DFT results

Q: What does r2SCAN meta-GGA give for PbCO2Cl [C2/m]?
A: The lowest optical phonon at the zone centre (negative if imaginary) is 34.15 cm⁻¹, the mean electronic relative permittivity is 4.228 and the long-wavelength refractive index (mean over directions) is 2.056.

Q: What does r2SCAN meta-GGA give for Zr2Hf4Mg3N3 [P-1]?
A: The energy of formation is -0.95 eV/atom.

Q: What does r2SCAN+D3(BJ) give for ordered SbSeBr0.25Cl0.75 [P3m1] (-3.6% [1-100] uniaxial strain, lateral dimensions fixed)?
A: The energy relative to the unstrained cell is 7.773 meV/atom and the uniaxial stress, positive in tension is -2.500 GPa.

Task: estimate the PBEsol+D3(BJ) result for ordered Mg0.5Hg0.5S [R-3m].
Answer: hole mass (harmonic mean over directions) 0.873 m_e

Q: What does WC give for Ag2Pt5Pd [Immm] (uniaxial strain ε = +1.6% along [001])?
A: The computed band gap is 0.00 eV.

Q: What does rMS-RPBEl give for ZnCuAgSc [F-43m]?
A: The volume is 16.3 Å³/atom.

Task: estimate the HSE06 hybrid DFT result for Cs2Al2As2S [C2/m] (on the lattice of Cs2Al2P2S).
Answer: computed smallest direct gap 2.483 eV

Task: estimate the r2SCAN meta-GGA result for InAl3P3Sb [Pmm2] (+3% biaxial strain in the (001) plane, other dimensions held) (remark: without LO-TO splitting).
Answer: top optical phonon 400 cm-1